DFT results

Task: estimate the PBEsol result for the band of the symmetric Si-C stretch of CH3 bonded to Si (one mode per cell) at the reacting site after the step Si-H* + SiMe3(NMe2) → Si-SiMe3* + HNMe2 on Si(100)-(2×1):H with one H bonded to each Si of every dimer (computational cell 1.2 nm² in area) (remark: not checked against measurements; the product may have lower forms).
Answer: IR intensity per cell from the dynamic dipole normal to the surface 3.9 km/mol

Task: estimate the r²SCAN+rVV10 result for the band of the O-H stretch of OH bonded to Ru and Si (one mode per cell) at the reacting site after the step O-H* + RuCp2 → O-Ru(C5H5)* + CpH on low-cristobalite SiO$_2$(101) (single-silanol coverage: 4.9 nm⁻²) (computational cell 1.6 nm² in area) (remark: not checked against measurements; the product may have lower forms).
Answer: IR intensity per cell from the dynamic dipole normal to the surface 7.7 km/mol